First-principles data

At the r²SCAN level, C1 O2 Ti6 in P-31m shows a mean onsite force constant of the titanium atoms of 181 N/m, a mean onsite force constant of the carbon atoms of 240 N/m and a mean onsite force constant of the oxygen atoms of 183 N/m.
At the r²SCAN level, Cu2SnSe2S in Cmc21 shows a mean onsite force constant of the copper atoms of 62 N/m, a mean onsite force constant of the tin atoms of 166 N/m, a mean onsite force constant of the selenium atoms of 127 N/m and a mean onsite force constant of the sulfur atoms of 121 N/m.